DFT results

Calculations on C_O-H complex near the a-Al2O3/a-InGa3Zn2O8 interface (1.0 Å from interface 1 on the amorphous InGa3Zn2O8 side) with HISS (remark: one site in one model; a metastable level in HSE06; the glass itself may hold the carrier; the passivant doesn't stay bonded at the defect; includes a wider rearrangement of the stack; the same calculation in HSE06 missed its lab check) yield a +1/0 trap level above the valence band edge of amorphous InGa3Zn2O8 of 3.45 eV. Calculations on interstitial-type O defect near the boundary of non-crystalline HfO2 on non-crystalline InGa3Zn2O8 (layer: amorphous HfO2, distance from interface 1: 3.1 Å, bonded atoms: 1 Hf + 2 O (charge +2), 4 Hf (charge -2)) with HISS (remark: one site in one model; a metastable level in HSE06; includes a wider rearrangement of the stack; the defect moves or rebonds away from this site; not converged with the cell's size; its depth differs with its charge; the same calculation in HSE06 missed its lab check) yield a 0/-1 trap level above the valence band edge of amorphous InGa3Zn2O8 of 2.79 eV and a -1/-2 trap level above the valence band edge of amorphous InGa3Zn2O8 of 2.49 eV.